Calculated properties

elpasolite cesium sodium yttrium chloride, point defect S_{Cl}, 1 in 24 / r2SCAN / net spin moment of the cell: 1 μB
magnesium orthosilicate (Mg₂SiO₄) in P-3m1, point defect Ir_{Mg} (site 1 of 2), 1 in 12 / LDA / net spin moment of the cell: 1 μB / largest spin moment on one atom: 0.761 μB
cubic ceria, neutral point defect v_{O}, 48-atom cell / r2SCAN / net spin moment of the cell: 2 μB / largest spin moment on one atom: 0.170 μB
tricalcium tungstate (Ca₃WO₆) in R-3, point defect Ta_{W} (site 1 of 2), 1 in 4 / r2SCAN / net spin moment of the cell: 1 μB / largest spin moment on one atom: 0.100 μB
trigonal lithium niobate, point defect Gd_{Nb}, 1 in 8 / r2SCAN / net spin moment of the cell: 5 μB / largest spin moment on one atom: 6.691 μB
epsilon-iron monosilicide, point defect Li_{Si}, 1 in 16 / r2SCAN (remark: doubtful: the moment doesn't fit the electron count, so bands are partly filled on this k-mesh) / net spin moment of the cell: 20.55 μB / largest spin moment on one atom: 1.807 μB
Co₄Pt₅Zn in P4/mmm, point defect Fe_{Pt} (site 1 of 3), 10% Fe / r2SCAN (remark: doubtful: differences from other cells or methods may come from unequal k-meshes, smearings or other settings) / net spin moment of the cell: 21.95 μB
ordered Rb₀.₅Li₀.₅Cl in Cmcm, neutral point defect v_{Rb}, 48-atom cell / mTASK (remark: doubtful) / net spin moment of the cell: 1 μB
Ba₄PtO₆ in R-3c, point defect In_{Pt}, 1 in 4 / r2SCAN (remark: doubtful) / net spin moment of the cell: 0.926 μB
HfGeO4 in I41/a, Au substituting for Ge, 1 in 4 / PBEsol / net spin moment of the cell: 1 μB / largest spin moment on one atom: 0.322 μB
Cs3RbCd2Pb2 in Pm, In substituting for Pb (site 2 of 2), 1 in 8 / r2SCAN+rVV10 / net spin moment of the cell: 1 μB / largest spin moment on one atom: 0.133 μB
ScFe₂SnO₆ in R3, point defect In_{Sn}, 1 in 4 / HSE03 (remark: doubtful: the cells may be in different spin or electronic states, so their differences needn't come from the stated change) / net spin moment of the cell: 3 μB